Calculated properties

Formula	Symmetry	Case	Functional	Electron affinity [eV]
tetragonal GaCuGeTe4	I-4	(001) slab, terminated by Ga over 2 Te, from the bulk band edges	r²SCAN+rVV10	4.5
orthorhombic BPS4	I222	(010) slab, terminated by 2 S over BP, from the bulk band edges	HSE	3.5
cubic double perovskite WZnBa2O6	-	(100) slab, terminated by a half layer of Ba over O, from the bulk band edges	r²SCAN	0.5
Hg2SnSiP4	I-4	(001) surface, ending in half a plane of P over HgSn, from the bulk band edges	HSE	4.3
half-Heusler TiNiSn	F-43m	(111) surface, ending in Ti over Ni, from the bulk band edges	HSE	3.4
chalcopyrite ZnSiAs2	-	(101) slab, terminated by a half layer of As over Zn, from the bulk band edges	r²SCAN	3.4
La5O2NS4	C2/m	(001) surface, ending in half a plane of S over LaS, from the bulk band edges	r²SCAN	3.5
K2Sn(NH2)6	R-3	(10-11) surface, ending in H over NH2, from the bulk band edges	HSE	1.4
rhombohedral ScZn2SbO6	R3	(11-20) slab, terminated by O over O and O, from the bulk band edges	HSE	3.8
orthorhombic ordered Ga0.2Al0.8Sb	Imm2	(010) slab, terminated by GaSb over AlSb, from the bulk band edges	r²SCAN+rVV10	3.7
orthorhombic Sr7GeN6	Pbcn	(112) slab, terminated by 2 Sr (out of Sr3N) over SrN (out of Sr3N) and Sr, from the bulk band edges	HSE	0.1
orthorhombic CuGd2O4	Cmce	(111) slab, terminated by a half layer of O over 2 Gd, from the bulk band edges	r²SCAN	4.2
hexagonal Ru2Ba5O10	P63/mmc	(0001) slab, terminated by a half layer of O over Ba, from the bulk band edges	HSE	1.1
PtGeSe	Pca21	(010) surface, ending in Se over Pt, from the bulk band edges	r²SCAN	5.1
rhombohedral B4C	R-3m	(0001) surface, ending in half a plane of C over 3 B, from the bulk band edges	HSE	4.2
alpha-V2Sr2O7	P-1	(001) slab, terminated by O over SrO3, from the bulk band edges	HSE	2.4
BiAuOTe	P4/nmm	(111) surface, ending in half a plane of Au over Bi, from the bulk band edges	r²SCAN	4.5
cubic WMnSrBaO6	F-43m	(111) slab, terminated by a half layer of Mn over BaO3, from the bulk band edges	HSE	0.7
monoclinic Cr2GaKO8	C2/m	(001) slab, terminated by a half layer of K over O, from the bulk band edges	r²SCAN	3.2
triclinic RuY6I10	P-1	(011) slab, terminated by I over I, I, Y, Y and Y, from the bulk band edges	r²SCAN+rVV10	3.8
3R-TaSe2	R3m	(0001) surface, ending in Se over Ta, from the bulk band edges	r²SCAN+rVV10	5.4
monoclinic Sn2AgYSe4	P2/m	(10-1) slab, terminated by a half layer of AgSnSe2 over YSnSe2, from the bulk band edges	r²SCAN+rVV10	4.2
Sr2MnWO6	P21/c	(001) surface, ending in half a plane of Sr over O, from the bulk band edges	r²SCAN+U	0.8
trigonal ScZnAgF6	P-31c	(10-10) slab, terminated by Zn (out of ZnSc) over a half layer of F, a half layer of F, Sc (out of ZnSc) and Ag2F4, from the bulk band edges	HSE	1.8
hexagonal Ba12Cl5F19	P-62m	(10-10) slab, terminated by F over BaF, from the bulk band edges	HSE	-0.3
MgTiF6	R-3	(01-12) surface, ending in F over 2 F, from the bulk band edges	r²SCAN	5.2
tetragonal ULiN2	I41/amd	(103) slab, terminated by Li over a half layer of N and N, from the bulk band edges	r²SCAN	2.2
orthorhombic VMnSbO6	Pbcn	(010) slab, terminated by 2 O over Mn, from the bulk band edges	HSE	4.1
cubic ordered InAs0.75P0.25	P-43m	(100) slab, terminated by a half layer of As over 2 In, from the bulk band edges	HSE	4.7
triclinic RhAgF6	P-1	(010) slab, terminated by F over 2 F, from the bulk band edges	HSE	7.8
alpha-Zr2N2S	-	(0001) slab, terminated by a half layer of S over Zr, from the bulk band edges	HSE	5.3
orthorhombic AuKS5	Ibam	(110) slab, terminated by 2 S over a half layer of K and S, from the bulk band edges	HSE	2.9